First-principles data

## unsupported (001) nanosheet comprising 6 cationic layers of orthorhombic Pca21-Hf0.5Zr0.5O2, P along c, Hf and Zr in alternate planes, 1×2 periodicity, 2 OH⁻ on the positive polar surface and 2 H⁺ on the negative polar surface, doping 2 Nd_Hf and 1 V_O per 53 Å², dopant sites in the top cation layer of the positive polar surface
PBEsol on r2SCAN+rVV10 geometries results
remark: not checked against measurements; includes a lasting rearrangement of the host
solution energy (taking up hexagonal Nd2O3 and giving off monoclinic HfO2): -0.581 eV per Nd